a shorted capacitor of wurtzite AlN (0001) between W(110) electrodes (12 cation planes thick, bcc W strained to fit the film, abrupt single-domain model, at the interface that the polarization points toward) was studied in r2SCAN+rVV10 (remark: not checked against measurements), where its areal density of Al(film)–W(electrode) contacts equals 26.4 per nm², its d_min(Al_film–W_electrode) equals 2.75 Å and its mean contact distance d(Al_film–W_electrode) equals 3.01 Å. a capacitor stack at 0 V (film: wurtzite AlN (0001), both electrodes: N-terminated WN (0001)) (8 cation planes thick, NiAs-type WN strained to fit the film, abrupt single-domain model, at the interface that the polarization points away from) was studied in r2SCAN+rVV10 (remark: not checked against measurements; an electrode reconstructed), where its areal density of Al(film)–W(electrode) contacts equals 3.4 per nm², its d_min(Al_film–W_electrode) equals 3.35 Å and its mean contact distance d(Al_film–W_electrode) equals 3.37 Å.